Simulation summary

neodymium scandium germanide (NdScGe) [I4/mmm, tetragonal]
functional: r2SCAN
root-mean-square displacement of Nd along one axis at 0 K: 0.036 angstrom
root-mean-square displacement of Sc along one axis at 0 K: 0.050 angstrom
root-mean-square displacement of Ge along one axis at 0 K: 0.042 angstrom

SrV2O6 [Pnma]
functional: r2SCAN
root-mean-square displacement of Sr along one axis at 0 K: 0.041 angstrom
root-mean-square displacement of V along one axis at 0 K: 0.039 angstrom
root-mean-square displacement of O along one axis at 0 K: 0.059 angstrom

MgSc2O4 [Fd-3m]
functional: r2SCAN
root-mean-square displacement of Mg along one axis at 0 K: 0.050 angstrom
root-mean-square displacement of Sc along one axis at 0 K: 0.040 angstrom
root-mean-square displacement of O along one axis at 0 K: 0.052 angstrom

Co2GeO4 [R-3m]
functional: r²SCAN+U
root-mean-square displacement of Co along one axis at 0 K: 0.039 angstrom
root-mean-square displacement of Ge along one axis at 0 K: 0.033 angstrom
root-mean-square displacement of O along one axis at 0 K: 0.053 angstrom

BaMnO3 [P63cm]
functional: r²SCAN+U
root-mean-square displacement of Ba along one axis at 0 K: 0.040 angstrom
root-mean-square displacement of Mn along one axis at 0 K: 0.037 angstrom
root-mean-square displacement of O along one axis at 0 K: 0.056 angstrom

rubidium neodymium oxide (RbNdO₂) [R-3m, rhombohedral]
functional: r2SCAN
root-mean-square displacement of Rb along one axis at 0 K: 0.049 angstrom
root-mean-square displacement of Nd along one axis at 0 K: 0.033 angstrom
root-mean-square displacement of O along one axis at 0 K: 0.060 angstrom

BaNi2S4 [P21/m]
functional: r2SCAN
root-mean-square displacement of Ba along one axis at 0 K: 0.041 angstrom
root-mean-square displacement of Ni along one axis at 0 K: 0.043 angstrom
root-mean-square displacement of S along one axis at 0 K: 0.050 angstrom

InMg₂N₄Sb [Pmn2₁, orthorhombic]
functional: r2SCAN
root-mean-square displacement of Mg along one axis at 0 K: 0.050 angstrom
root-mean-square displacement of In along one axis at 0 K: 0.034 angstrom
root-mean-square displacement of Sb along one axis at 0 K: 0.030 angstrom
root-mean-square displacement of N along one axis at 0 K: 0.053 angstrom

ZnAl₂S₄ (zinc aluminum sulfide) [I-4, tetragonal]
functional: r2SCAN
root-mean-square displacement of Zn along one axis at 0 K: 0.048 angstrom
root-mean-square displacement of Al along one axis at 0 K: 0.052 angstrom
root-mean-square displacement of S along one axis at 0 K: 0.052 angstrom

MgB₄O₇ (magnesium tetraborate) [Cmcm, orthorhombic]
functional: r2SCAN
root-mean-square displacement of Mg along one axis at 0 K: 0.049 angstrom
root-mean-square displacement of B along one axis at 0 K: 0.048 angstrom
root-mean-square displacement of O along one axis at 0 K: 0.047 angstrom

yttrium chromium tungsten oxide (YCrW₂O₈) [P2/c, monoclinic]
functional: r²SCAN+U
root-mean-square displacement of Y along one axis at 0 K: 0.036 angstrom
root-mean-square displacement of Cr along one axis at 0 K: 0.038 angstrom
root-mean-square displacement of W along one axis at 0 K: 0.026 angstrom
root-mean-square displacement of O along one axis at 0 K: 0.054 angstrom

BaCa4Cu2N4 [P4/ncc]
functional: r2SCAN
root-mean-square displacement of Ba along one axis at 0 K: 0.042 angstrom
root-mean-square displacement of Ca along one axis at 0 K: 0.048 angstrom
root-mean-square displacement of Cu along one axis at 0 K: 0.044 angstrom
root-mean-square displacement of N along one axis at 0 K: 0.061 angstrom

Nb4SiSe8 [R3m]
functional: r2SCAN
root-mean-square displacement of Nb along one axis at 0 K: 0.035 angstrom
root-mean-square displacement of Si along one axis at 0 K: 0.048 angstrom
root-mean-square displacement of Se along one axis at 0 K: 0.040 angstrom

K₂CN₂ (potassium carbodiimide) [C2/m, monoclinic]
functional: r2SCAN
root-mean-square displacement of K along one axis at 0 K: 0.063 angstrom
root-mean-square displacement of C along one axis at 0 K: 0.063 angstrom
root-mean-square displacement of N along one axis at 0 K: 0.075 angstrom

barium platinum sulfide (Ba₆PtS₅) [C2/m, monoclinic]
functional: r²SCAN+rVV10
root-mean-square displacement of Ba along one axis at 0 K: 0.040 angstrom
root-mean-square displacement of Pt along one axis at 0 K: 0.040 angstrom
root-mean-square displacement of S along one axis at 0 K: 0.057 angstrom

CaH₄C₄O₆ (anhydrous calcium tartrate) [C222₁, orthorhombic]
functional: r2SCAN
root-mean-square displacement of Ca along one axis at 0 K: 0.050 angstrom
root-mean-square displacement of H along one axis at 0 K: 0.125 angstrom
root-mean-square displacement of C along one axis at 0 K: 0.055 angstrom
root-mean-square displacement of O along one axis at 0 K: 0.066 angstrom

barium magnesium gallium nitride (BaMg₂Ga₂N₄) [Cm, monoclinic]
functional: r2SCAN
root-mean-square displacement of Ba along one axis at 0 K: 0.036 angstrom
root-mean-square displacement of Mg along one axis at 0 K: 0.050 angstrom
root-mean-square displacement of Ga along one axis at 0 K: 0.036 angstrom
root-mean-square displacement of N along one axis at 0 K: 0.054 angstrom

barium yttrium silver sulfide (BaYAgS₃) [Cmcm, orthorhombic]
functional: r2SCAN
root-mean-square displacement of Ag along one axis at 0 K: 0.045 angstrom
root-mean-square displacement of Ba along one axis at 0 K: 0.043 angstrom
root-mean-square displacement of Y along one axis at 0 K: 0.040 angstrom
root-mean-square displacement of S along one axis at 0 K: 0.053 angstrom

Cu₂S₂SeSn [Cmc2₁, orthorhombic]
functional: r2SCAN
root-mean-square displacement of Cu along one axis at 0 K: 0.054 angstrom
root-mean-square displacement of Sn along one axis at 0 K: 0.040 angstrom
root-mean-square displacement of Se along one axis at 0 K: 0.043 angstrom
root-mean-square displacement of S along one axis at 0 K: 0.052 angstrom

monoclinic FeC₂O₄·2H₂O
functional: r²SCAN+U+rVV10
root-mean-square displacement of Fe along one axis at 0 K: 0.049 angstrom
root-mean-square displacement of H along one axis at 0 K: 0.137 angstrom
root-mean-square displacement of C along one axis at 0 K: 0.057 angstrom
root-mean-square displacement of O along one axis at 0 K: 0.068 angstrom

double perovskite CoO₆Sr₂Te
functional: r²SCAN+U
root-mean-square displacement of Sr along one axis at 0 K: 0.041 angstrom
root-mean-square displacement of Co along one axis at 0 K: 0.040 angstrom
root-mean-square displacement of Te along one axis at 0 K: 0.028 angstrom
root-mean-square displacement of O along one axis at 0 K: 0.060 angstrom

calcium thulium sulfide (CaTm₂S₄) [Pnma, orthorhombic]
functional: r2SCAN
root-mean-square displacement of Ca along one axis at 0 K: 0.052 angstrom
root-mean-square displacement of Tm along one axis at 0 K: 0.034 angstrom
root-mean-square displacement of S along one axis at 0 K: 0.050 angstrom

BiMgO2F [P4mm]
functional: r²SCAN+rVV10
root-mean-square displacement of Bi along one axis at 0 K: 0.031 angstrom
root-mean-square displacement of Mg along one axis at 0 K: 0.049 angstrom
root-mean-square displacement of O along one axis at 0 K: 0.055 angstrom
root-mean-square displacement of F along one axis at 0 K: 0.073 angstrom

nickel oxide (Ni₅O₈) [C2/m, monoclinic]
functional: r²SCAN+U
root-mean-square displacement of Ni along one axis at 0 K: 0.035 angstrom
root-mean-square displacement of O along one axis at 0 K: 0.050 angstrom